Within TASK, Zr substituting for Y in YAgS2 (P212121) (25% Zr) is found to have a net spin magnetization integrated over the cell of 1 Bohr magnetons and a maximum site-projected spin moment of 0.557 Bohr magnetons.
A neutral V_In center in InMg7 (#12) (32-atom cell, In-rich) was studied in mBEEF (remark: doubtful: it includes the strain energy of another functional's geometry), where its formation enthalpy equals 1.56 eV.
Within PBEsol, a (111)-oriented surface of Co8N (#225) (8.2 Å film) is found to have an E_vac − EF of 5.34 eV.
Within HSE06, Ti substituting for Y in AlB2-type YB2 (P6/mmm) (1 in 8) (remark: doubtful: it includes the strain energy of another functional's geometry) is found to have a ΔE_sub of -0.51 eV.
Within mBEEF, Cs4RbCuSb2 (R-3m) is found to have an electron effective mass m* of 0.25 m_0.
Within PBEsol, a (100)-oriented surface of yttrium orthotantalate (#31) (10.6 Å film) (remark: doubtful: the cells may differ in a second way, such as a distortion that only some of them made, so their differences needn't come from the stated change) is found to have a γ_surf of 0.84 J m-2.
Within HSE06, a (10-10)-oriented surface of CuTi6Te2 (#189) (18.3 Å film) is found to have an E_vac − EF of 3.70 eV.
I substituting for Br (site 2 of 3) in La4AuBr5 (C2/m) (1 in 15) was studied in HSEsol, where its density of states N(E) averaged over approximately EF ± 0.4 eV equals 0.405 states/eV per atom.
Within PBEsol, rutile tungsten(IV) oxide (#136) (remark: doubtful) is found to have a density of states N(E) averaged over approximately EF ± 0.2 eV of 0.252 states/eV per atom.
A (110) film of Mg3Zn2In (about 9 Å thick (on the ordered crystal's own axes)) was studied in HSE06 (remark: doubtful), where its density of states N(E) averaged over approximately EF ± 0.2 eV equals 0.411 states/eV per atom.
FeMoCr (#65) was studied in PBEsol+DMFT, where its theoretical band gap equals 0.00 eV.
Within HSEsol, a (001)-oriented surface of K2NiF4-type distrontium titanate (12.5 Å film) is found to have an ionization potential (IP) of 5.13 eV.